{"formula": "Cl1 I5 Na6", "sg": "C2/m", "xc": "SevenNet-0 (machine-learned potential)", "shear sound speed (polycrystalline) [km/s]": 1.455, "Debye temperature derived from elastic moduli [K]": 151.5}
{"formula": "Cd2 Mg3 Te10 Zn5", "sg": "Pm", "xc": "PET-OMat-S (machine-learned potential)", "shear sound speed (polycrystalline) [km/s]": 1.829, "Debye temperature derived from elastic moduli [K]": 191.2}
{"formula": "C1 Ge3 Si4", "sg": "P-43m", "xc": "PET-OMat-S (machine-learned potential)", "shear sound speed (polycrystalline) [km/s]": 3.625, "Debye temperature derived from elastic moduli [K]": 454.4}
{"formula": "Li3 Nb1 S2 Te2", "sg": "Cmm2", "xc": "PBE", "shear sound speed (polycrystalline) [km/s]": 1.445, "Debye temperature derived from elastic moduli [K]": 150.6}
{"formula": "Hf1 N8 Si3 Zr2", "sg": "P1", "xc": "PET-OMAD-S (machine-learned potential)", "shear sound speed (polycrystalline) [km/s]": 3.649, "Debye temperature derived from elastic moduli [K]": 535.6}
{"formula": "ordered YAl2.5In0.5", "sg": "I4/mmm", "xc": "r2SCAN", "shear sound speed (polycrystalline) [km/s]": 3.865, "Debye temperature derived from elastic moduli [K]": 466.3}
{"formula": "Cu1 K2 Na3 Sb2", "sg": "R3m", "xc": "SevenNet-0 (machine-learned potential)", "shear sound speed (polycrystalline) [km/s]": 1.431, "Debye temperature derived from elastic moduli [K]": 153.1}
{"formula": "Cd3 Se1 Te3 Zn1", "sg": "Amm2", "xc": "PET-OMAD-S+D3(BJ) (machine-learned potential)", "shear sound speed (polycrystalline) [km/s]": 1.586, "Debye temperature derived from elastic moduli [K]": 171.2}
{"formula": "InGa3P2As2", "sg": "Pm", "xc": "PBEsol", "shear sound speed (polycrystalline) [km/s]": 2.890, "Debye temperature derived from elastic moduli [K]": 338.2}
{"formula": "Lu1 O6 Y3", "sg": "R3", "xc": "PBEsol", "shear sound speed (polycrystalline) [km/s]": 3.235, "Debye temperature derived from elastic moduli [K]": 446.2}
{"formula": "Ir1 Ni4 Pd1 Si8 Zr2", "sg": "Pm", "xc": "PET-OMat-S (machine-learned potential)", "shear sound speed (polycrystalline) [km/s]": 2.838, "Debye temperature derived from elastic moduli [K]": 390.0}
{"formula": "Ge1 O8 Si1 Sn2", "sg": "Pmmm", "xc": "PBEsol", "shear sound speed (polycrystalline) [km/s]": 4.141, "Debye temperature derived from elastic moduli [K]": 628.0}